DFT results

Na2Mn(CO3)(SO4) (space group P2_1/m) was studied in r2SCAN+U, where its shortest C–O distance equals 1.26 Å, its shortest S–O distance equals 1.47 Å, its shortest Mn–O distance equals 2.12 Å and its shortest Na–O distance equals 2.23 Å.
Sc10C3Bi4 (space group I4/mmm) was studied in r2SCAN, where its interband part of Im ε(ω) at a photon energy of 0.5 eV equals 40, its interband part of Im ε(ω) at a photon energy of 0.75 eV equals 20, its interband part of Im ε(ω) at a photon energy of 1 eV equals 25, its interband part of Im ε(ω) at a photon energy of 1.25 eV equals 18, its interband part of Im ε(ω) at a photon energy of 1.5 eV equals 11 and its interband part of Im ε(ω) at a photon energy of 2 eV equals 7.9.
LaRhHg (space group Cmcm) was studied in r2SCAN, where its absorption cross section per particle volume (C_abs/V) for a small sphere immersed in water, 400 to 700 nm equals 15 μm²/μm³ and its absorption cross section per particle volume (C_abs/V) for a small sphere immersed in water, 700 to 1350 nm equals 5.4 μm²/μm³.
Na3Mg2SbSe6 (space group C2/m) was studied in r2SCAN, where its electron density-of-states effective mass equals 1.4 mₑ, its NC (300 K) equals 4.3e+19 per cm³, its energy distance from the lowest conduction band to the next equals 2.73 eV, its effective hole mass equals 0.84 mₑ, its m*_DOS,h equals 4.5 mₑ and its effective density of states in the valence band at 300 K equals 2.4e+20 per cm³.